tetragonal B5N4P(100) surface (space group I-4), 12.1 Å film
functional: DFT-PBEsol
ionization energy: 5.51 eV